Simulation summary

According to r2SCAN+rVV10, Ba-alloyed SrTiO$_{3}$ perovskite with 4 Ba on the Sr sublattice per 8 formula units (one quasi-random cell, (110) film at 0% biaxial strain, space group Cc) (remark: not checked against measurements; for one orientation of the dopants) has a strain energy with respect to the stress-free structure of -0.1 meV per formula unit and a ⟨σ$_{∥}$⟩ (tension positive) of 0.1 GPa.
According to DFT-LDA, perovskite KTaO3 ((110) film at 0% biaxial strain, space group Pm-3m) (remark: not checked against measurements) has a strain energy with respect to the stress-free structure of 0.0 meV per formula unit and a ⟨σ$_{∥}$⟩ (tension positive) of 0.0 GPa.
At the DFT-LDA level, PbTiO$_{3}$ crystallized in a perovskite lattice ((110) epilayer with 0% biaxial strain, sp. gr. P1) (remark: not checked against measurements) shows a strain energy with respect to the stress-free structure of 9.9 meV per formula unit and a ⟨σ$_{∥}$⟩ (tension positive) of 1.3 GPa.
At the DFT-LDA level, the Ruddlesden-Popper phase Sr$_{4}$Hf$_{3}$O$_{10}$ ((001) layer biaxially strained by +2%, P21/c space group) (remark: not checked against measurements; the Ruddlesden-Popper cell can't hold tilts that may lower it) shows a strain energy with respect to the stress-free structure of 162.9 meV per formula unit and a ⟨σ$_{∥}$⟩ (tension positive) of 5.6 GPa.
At the DFT-LDA level, Ruddlesden-Popper Sr5Ti4O13 ((001) film clamped to the lattice of LaNiO3, space group Ccce) (remark: not checked against measurements) shows a strain energy with respect to the stress-free structure of 294.0 meV per formula unit, a ⟨σ$_{∥}$⟩ (tension positive) of -7.6 GPa and an in-plane biaxial strain (tensile positive) of -2.32 %.